Calculated properties

clean W(110), band of the rock of CH3 bonded to C (mixed with the twist of CH2 bonded to C and S; the higher in wavenumber of 2 such; one mode per cell) at the reacting site after the step EtSH → SEt* + H* (EtSH dissociates at a bond to H), cell covering 1.1 square nanometres by rev-vdW-DF2 (remark: such values missed their lab check in r2SCAN+rVV10; the product may have lower forms) → harmonic wavenumber 1208 cm-1
formation of Rh(CH$_{2}$CHCH$_{2}$)$_{2}$* and CH$_{2}$CHCH$_{2}$* from Rh(CH$_{2}$CHCH$_{2}$)$_{3}$* on rhodium (211) precovered with CO at an areal density of 7.3 × 10¹⁴ cm⁻², 1.78 nm² of surface per periodic cell by RPBE//rev-vdW-DF2 (remark: an adsorbed state may be short-lived; the reactant is unbound in this method, so this means little) → activation barrier from the adsorbed reactant 0.06 eV
parallel bilayer of GaSe-type AlSe on PtSe2 with its upper layer shifted 5/12 of the cell's long diagonal from AbC CaaC stacking, sites lettered bottom to top, anions in capitals, strained to a common lattice, AbC AbbA at 1/3 by r2SCAN+rVV10 (remark: not checked against measurements) → energy relative to AbC AbbA stacking 8.22 meV per unit cell, interlayer spacing between the facing atomic planes 3.303 Å, electrostatic potential step (vacuum above minus below) 207.5 mV
diamond (C), Mo at a substitutional site, charge 0, spin 1, about Td symmetry, nucleus: C with 4 C at 1.50 to 1.56 Å, 2.59 Å from the atom with the most spin, mean of 12 alike by PBEsol on HSE06 geometries → isotropic ¹³C hyperfine coupling a 22.8 MHz, axial ¹³C hyperfine coupling b (A∥ = a + 2b) 1.64 MHz, net spin on the atom (in its Voronoi cell) 0.026 electrons
wet-etch step in which aqueous OH⁻ and N(CH$_{3}$)$_{4}$⁺ together break the Ge-Si bond of the SiGe model Ge(SiH$_{3}$)$_{3}$-SiH$_{3}$, 3 extra explicit H2O, [preassociated etchant] = 1 M, direct route, no adduct by ωB97M-V/SMD//B3LYP-D4 (remark: this method missed its lab check; the change with temperature is unreliable; ωB97M-V's barriers for Ge and SiGe are far above those from measured etch rates) → Gibbs energy barrier at 80 °C (largest rise from the reactants or any minimum reached first) 137.8 kJ/mol, log10 of the Eyring rate per bond in s⁻¹ (80 °C, 1 mol/L of preassociated etchant) -7.5
InGaZnO4 (space group P2/m), Li on Zn's site next to N on O's site, with its cations ordered, on the O site with 2 Ga + 2 Zn neighbours at a mean 2.03 Å, net spin 1 μB at charge +1 and 0 μB at charge 0 by DD-r2SCAN (remark: one charge is never the lowest (negative U); such values missed their lab check) → vertical emission energy if radiative (electron capture at charge +1) 0.27 eV, vertical photoionization energy (electron release from charge 0) 3.35 eV, vertical emission energy if radiative (hole capture at charge 0) 0.73 eV, vertical photoionization energy (hole release from charge +1) 3.81 eV
orthorhombic iridium silicide IrSi (space group #62), diffusion of interstitial I, at the energy minimum I displaces one Si atom and sits on its lattice site by PBEsol on rescaled r2SCAN geometries (remark: not checked against measurements; the lowest interstitial has a host atom off its site, which may take a high barrier to reach; the small cell strains the interstitial, raising its energy; the small cell strains the saddle, raising its energy; a lower path may have been missed; reaching this path from the most stable site may cost more) → migration barrier for diffusion within the (100) plane (without zero-point energy) 2.58 eV, migration barrier for diffusion within the (100) plane (with zero-point energy from r2SCAN) 2.56 eV
amorphous In-Ga-Zn oxide (In:Ga:Zn = 1:1:2), In atom (bonded to 4 O and 1 H; to 4 O without the defect; 2.15 Å from the defect) at an O vacancy with one H 2.2 Å away (charge -1; as H on metal; the missing O was bonded to 2 Ga and 1 Zn; the metals nearest to the vacant site are Ga at 1.6 Å, Zn at 1.7 Å, Ga at 2.7 Å, Zn at 3.1 Å and Zn at 3.2 Å) by LAK on r2SCAN geometries (remark: such values missed their lab check, which had only other elements; a learned potential made the glass; metals trap two of the electrons, and in HSE06 such forms are almost never as stable as charge +1; includes a lasting rearrangement of the glass; the sign means little, as η is near 1) → quadrupole coupling C_Q of ¹¹⁵In -208 MHz
aluminum substituted on a Si site at the CSL interface between C54-type TiSi$_{2}$(001) and bcc Ta(110), substituting for Si 3.1 Å from the interface plane, one solute atom per 1.18 nm², matched at 6:15 surface cells, rotated by 10.7°, Ta strained by 1.6% and 0.2%, with a the shortest axis and c the longest by r2SCAN meta-GGA (remark: not checked against measurements; an idealized interface, with no sites tried inside the Ta) → segregation energy from a substitutional site in bulk TiSi2 (negative if bound) -0.68 eV
polar orthorhombic HfO$_{2}$ (space group #29), In-on-Hf substitution, total magnetization (μB): 1 for q = -2, 0 for q = -3 by DD-r2SCAN (remark: one charge is never the lowest (negative U); the same atoms are lower as another defect) → transition level above valence band (-2/-3) 5.73 eV, transition level below conduction band (-2/-3) 1.14 eV
the reaction Al(C2H5)3Cl* → Al(C2H5)3* + Cl* on Al-terminated Ni2Al3(10-11) by RPBE//rev-vdW-DF2 (remark: no saddle, and the path may rise further; a reactant or product has no intact minimum) → energy of the proposed path's top above the adsorbed reactant 0.34 eV
Ge–Ge bond cleavage in GeH$_{2}$(OH)-GeH$_{3}$ (Ge cluster model) by H2O, assisted by H$_{3}$PO$_{4}$, in aqueous solution, direct reaction in 1 M etchant without forming an adduct, 3 extra explicit solvent waters by ωB97M-V/SMD//B3LYP-D4 (remark: this method missed its lab check; ωB97M-V's barriers for Ge and SiGe are far above those from measured etch rates) → Gibbs energy barrier at 25 °C (largest rise from the reactants or any minimum reached first) 154.5 kJ/mol, log10 of the Eyring rate per bond in s⁻¹ (25 °C, 1 mol/L of etchant) -14.3, log10 of the second-order Eyring rate constant per bond in L mol⁻¹ s⁻¹ (25 °C, dilute limit) -14.3
reaction hfac* → CF3C(O)CC(CF3)O* + H* on Al/Cu-terminated η2-CuAl(001) (axes b < c < a), hfac: hexafluoroacetylacetonate by RPBE//rev-vdW-DF2 (remark: a much lower path may exist) → activation barrier from the adsorbed reactant 1.67 eV
4H-SiC, pair made of a H interstitial and a C self-interstitial, total magnetization (μB): 0 for q = +1, 1 for q = 0 by HSE06 hybrid DFT (remark: from an extrapolated curve; such barriers missed their lab check, and real ones can be far lower) → classical capture barrier from the configuration-coordinate curves (electron capture at charge +1) 0.99 eV
Al2O3 on cation-terminated In0.5Ga0.5As(001), O atom (bonded to 1 Si at 1.70 Å, 1 Al at 1.88 Å and 1 In at 2.36 Å; bonded to the added Si; 0.4 Å into the amorphous Al2O3 from the interface) at a Ga dangling bond (backed by two As and one O) with Si in place of the Ga (charge 0; 0.2 Å into the In0.5Ga0.5As from the interface) in a stack by r2SCAN ΔSCF on HSE06 geometries (remark: atoms' shifts narrowly missed their lab check; one small model of the interface; the alloy is an ordered stand-in) → core-level O 1s binding-energy shift (relative to the mean line inside the amorphous Al2O3 without the defect) -0.20 eV
alpha-quartz SiO$_{2}$ (space group #154), pair made of a H interstitial and a Zr-on-Si substitution, spin magnetic moments of 1 and 0 μB in charge states 0 and -1, respectively, metastable in charge state -1 by DD-r2SCAN + one-dimensional multiphonon theory with HSE06 coupling (remark: one charge is never the lowest (negative U); one vibration describes it poorly; such values missed their lab check badly, and real capture can be far faster) → direct multiphonon capture cross-section at 300 K (electron capture at charge 0) 8e-14 cm²
reaction of Al(CH$_{3}$O)$_{2}$F with CH$_{3}$OH to form Al(CH$_{3}$O)$_{3}$ and HF in the gas phase by collision-limit rate theory on PBE0-D3(BJ)//ωB97X-D3(BJ) (remark: the same calculation in ωB97M-V missed its lab check on rates; no saddle was found, and the real rate may be far lower) → log10 of an upper bound on the rate constant in cm³ molecule⁻¹ s⁻¹ (100 °C, high-pressure limit) -17.3, log10 of an upper bound on the rate constant in cm³ molecule⁻¹ s⁻¹ (200 °C, high-pressure limit) -15.9, log10 of an upper bound on the rate constant in cm³ molecule⁻¹ s⁻¹ (300 °C, high-pressure limit) -15.0, log10 of an upper bound on the rate constant in cm³ molecule⁻¹ s⁻¹ (400 °C, high-pressure limit) -14.4
beta-Ga$_{2}$O$_{3}$, pair made of a Ca-on-Ga substitution and an Al-on-Ga substitution, charge 0, spin 1/2, on the Ga site with 6 O at a mean 2.00 Å and the Ga site with 6 O at a mean 2.00 Å, about C1 symmetry, nucleus: Al with 6 O at 1.88 to 1.96 Å, part of the defect, 1.96 Å from the atom with the most spin by DD-PBE0 on HSE06 geometries → quadrupole coupling eQVzz/h of ²⁷Al 3.18 MHz, net spin on the atom (in its Voronoi cell) -0.007 electrons
amorphous Al2O3 on amorphous InGaZnO4, added Fe atom (bonded to 5 O at 1.81 to 2.05 Å; 2.3 Å into the amorphous InGaZnO4 from the interface) at Fe on Ga's site with added H (charge +1; spin moment 5 μB; 1.6 Å into the amorphous InGaZnO4 from the interface) in a stack by HSE06 hybrid DFT (remark: one small model of the interface) → intrinsic-atomic-orbital (IAO) charge of Fe (ground state) 1.75 e
clean Ni(100), etch step Cl2(g) → 2 Cl (each on 4 Ni) (Cl2 breaking its Cl-Cl bond), simulation cell with a 0.96 nm² cross-section parallel to the surface by r2SCAN+rVV10 (remark: not checked against measurements; no saddle was found) → activation barrier (from the start of the path) 0.00 eV
hafnon (HfSiO$_{4}$), pair made of a vacant O site and a Cl-on-O substitution, at the lowest point of the migration energy curve by DFT (PBEsol) (remark: not checked against measurements) → relaxation volume (charge +1, Fermi level at the valence band top) 5.0 Å³, relaxation volume (charge +1, Fermi level at the conduction band bottom) 8.6 Å³
tetragonal molybdenum nitride Mo$_{2}$N (space group #141), diffusion of interstitial Ge by optB86b-vdW on r2SCAN geometries (remark: not checked against measurements; the host's order may not be its lowest; the perfect host can distort, which makes this less sure; a lower, disordered structure isn't counted) → migration barrier (within the (001) plane) 2.13 eV, migration barrier (in all three dimensions) 2.67 eV, solution energy at the highest saddle (against bulk Ge) 5.92 eV
H interstitial in an amorphous In-Sn mixed oxide (In:Sn = 5:1 by moles of metal), 155-atom supercell, sample 2 by r2SCAN + transition-state theory (remark: a learned potential made the glass; the activation energy is too high, to judge by measurements on In-Ga-Zn oxides) → activation energy of the defect's diffusivity (charge +1, 100 to 400 °C) 1.40 eV, log10 of the diffusivity's Arrhenius prefactor in cm²/s (charge +1, 100 to 400 °C) -2.4
rhombohedral MoS$_{2}$, Be-on-Mo substitution by r2SCAN+rVV10 with HSE06 band edges (remark: a further charge may be stable) → highest stable charge 0.00 e
C dangling bond (backed by three Si, a C adatom over a second-layer C) with added SH near the interface of SiO2 on the polar faces of 4H-SiC, 0.4 Å deep in amorphous SiO$_{2}$ measured from interface 1, SiO$_{2}$ on the (0001) Si face of 4H-SiC by HSE06 hybrid DFT (remark: one site in one model; the site was built around H, so may be tight; a lower structure may be missing; the passivant also bonds to other atoms; the defect moves or rebonds away from this site; not checked against measurements) → binding energy (positive if bound) relative to a free SH radical (charge +1 before and after) 1.86 eV, binding energy (positive if bound) relative to a free SH radical (Fermi level at the VBM of 4H-SiC) 2.67 eV, binding energy (positive if bound) relative to a free SH radical (Fermi level at mid-gap of 4H-SiC) 1.86 eV
Si$_{3}$N$_{4}$ on the polar planes of GaN, interstitial H (charge +1; 5.2 Å into the GaN from the interface at the N face (000-1) of GaN; nearest its centre are H at 0.0 Å, N at 1.0 Å and Ga at 1.9 Å) in a stack by PBEsol on HSE06 geometries (remark: atoms' shifts narrowly missed their lab check; one small model of the interface) → initial-state Ga 2p binding-energy shift caused by the defect (mean over 2 atoms 3.4 Å from the defect's centre) 0.39 eV
amorphous In-Ga-Zn oxide (In:Ga:Zn = 10:1:1), O atom (bonded to 4 In; 3.37 Å from the defect) (the lower in coupling of 2 such) at an O vacancy (charge +2; the missing O was bonded to 2 In and 1 Zn; nearest metals In at 2.4 Å, Zn at 2.5 Å, In at 2.6 Å, In at 3.3 Å and In at 3.6 Å) by r2SCAN meta-GGA (remark: such values missed their lab check; a learned potential made the glass; the structure isn't a minimum in HSE06; includes a lasting rearrangement of the glass; the sign means little, as η is near 1) → quadrupole coupling C_Q of ¹⁷O 1.72 MHz, field-gradient asymmetry η 0.92
Ru(C6H6)(chd) adsorbed on Ru(10-15) precovered with 5.9 CO per nm², 1.69 nm² cell, chd: 1,3-cyclohexadiene by rev-vdW-DF2 (remark: an adsorbate's ring lies on the surface, and has nearly left its metal) → shortest bond from adsorbate Ru to surface Ru 2.63 Å, shortest bond from adsorbate C to surface Ru 2.17 Å, shortest bond from adsorbate H to surface Ru 1.96 Å, longest Ru-C bond length within the adsorbate 2.39 Å, longest C-C bond length within the adsorbate 1.54 Å, Ru-H bond length within the adsorbate 1.95 Å
corundum (Al$_{2}$O$_{3}$), pair made of a Ca-on-Al substitution and a Ca-on-Al substitution, charge -1, spin 1/2, about C1 symmetry, nucleus: Ca with 6 O at 2.05 to 2.40 Å, part of the defect, 2.22 Å from the atom with the most spin by HSE06 hybrid DFT (remark: the isotropic part lacks core polarization) → principal ⁴³Ca hyperfine value (smallest in size) 4.33 MHz, principal ⁴³Ca hyperfine value (middle in size) 5.32 MHz, principal ⁴³Ca hyperfine value (largest in size) 5.47 MHz
non-crystalline In-Zn oxide of metal composition In:Zn = 1:1, Zn atom (bonded to 5 O and 1 H; to 4 O without the defect; 1.99 Å from the defect) at interstitial H (charge -1; as H on metal; nearest metals In at 1.9 Å, Zn at 2.0 Å, In at 2.2 Å, In at 3.0 Å and In at 3.4 Å) by HSE06 on r2SCAN geometries (remark: such values missed their lab check; a learned potential made the glass; usually not the lowest form at this charge; includes a lasting rearrangement of the glass) → quadrupole coupling C_Q of ⁶⁷Zn -20.0 MHz
an extra Mn atom in organosilicate glass (SiCOH) with CH2 as a quarter of its bridges, mean over cells' lowest sites by PBEsol on r2SCAN geometries (remark: not checked against measurements; the glass is a bond-switching model) → transition level above valence band (+2/0) 1.93 eV
the gas-phase dissociation Ru(acac)2(cod)⁺ → Ru(acac)(cod)⁺ + acac, acac: acetylacetonato, cod: 1,5-cyclooctadiene by ωB97M-V//ωB97X-D3(BJ) (remark: not checked against measurements) → dissociation energy at 0 K 3.05 eV